First-principles data

Li$_2$TaNbO$_6$ (space group R$\bar{3}$), (0001) in-plane biaxial strain of +1.6% / PBEsol (remark: doubtful) / hole mass (harmonic mean over directions) 1.748 m_e
PtAgCuAl (space group Pmmm) / LDA (VWN) / density of states within about 0.2 eV of the Fermi level 0.364 states/eV per atom / mean Fermi velocity 7.242 10⁵ m/s
MnCu$_5$ (space group P2/m) / r²SCAN+rVV10 / density of states within about 0.2 eV of the Fermi level 0.370 states/eV per atom / spin polarisation near the Fermi level -23.80 % / largest spin moment on one atom 3.856 μB
BAs (boron monoarsenide), 2D sheet / GFN1-xTB (tight binding) / mean in-plane Young's modulus of the sheet 121.0 N/m
beta-YDS (space group C2/m), (100) in-plane biaxial strain of +1.6% / HSE06@PBE / calculated smallest direct gap 6.523 eV
B$_4$N$_3$P (space group Cm) / PET-OMat-S (machine-learned potential) / volume 7.4 Å³/atom
GaVSi$_2$ (space group R3m) / rev-vdW-DF2 / density 4.943 g/cm³ / mean distance to the nearest neighbour 2.543 Å / lattice constant a 2.954 Å / lattice constant c 23.58 Å / mean distance from the Si site to its first shell of neighbours 2.737 Å
TaRuCo$_2$ (space group P4/mmm) / LDA (VWN) / density of states within about 0.2 eV of the Fermi level 1.090 states/eV per atom / mean Fermi velocity 3.126 10⁵ m/s